{"compound": "orthorhombic Ti₂ZrSiO₈", "space_group": "Cmmm", "system": "neutral point defect V_O (next to 1 Si and 2 Ti), 48-site supercell", "method": "GGA-PBEsol", "total spin moment per cell [μB]": 0.000, "maximum site-projected spin moment [μB]": 0.325}
{"compound": "rhombohedral ordered Rb₀.₈K₀.₂H", "space_group": "R3̄m", "system": "neutral point defect V_H (site 2 of 3), 40-site supercell", "method": "r²SCAN", "total spin moment per cell [μB]": 1, "maximum site-projected spin moment [μB]": 0.020}